Task: estimate the HSE result for Sc(CN2)F (Amm2).
Answer: computed band gap 3.81 eV

Q: What does r2SCAN, of the electrons alone, at long wavelengths give for BaMg(O$_2$)$_2$ (No. 141)?
A: The refractive index is 1.825 and the birefringence is 0.001.

Q: What does r²SCAN give for LaPd$_2$Si (No. 62)?
A: The magnetic moment is 0.00 μB per atom.

Task: estimate the HSE result for Tl2DyCuTe3 (R3m) (remark: 4f levels left out).
Answer: computed least direct gap 1.75 eV